4H-silicon carbide, Auᵢ, 4H polytype, charge +2, spin 1/2, about Cs symmetry, nucleus: C with 4 Si at 1.88 to 1.89 Å, 2.86 Å from the atom with the most spin by r²SCAN on HSE06 geometries (remark: in a test radical the isotropic part was over 25% off the all-electron value) -> isotropic ¹³C hyperfine coupling a 15.0 MHz, axial ¹³C hyperfine coupling b (A∥ = a + 2b) 4.12 MHz
carbon [Fd3̄m], Zn(C), charge -1, spin 1/2, about C3v symmetry, nucleus: C with 4 C at 1.49 to 1.56 Å, 1.49 Å from the atom with the most spin, mean of 3 alike by HSE06 -> isotropic ¹³C hyperfine coupling a -16.3 MHz, axial ¹³C hyperfine coupling b (A∥ = a + 2b) 1.47 MHz, net spin on the atom (in its Voronoi cell) 0.002 electrons, net s spin on the atom (in its PAW sphere) -0.002 electrons, net p spin on the atom (in its PAW sphere) -0.006 electrons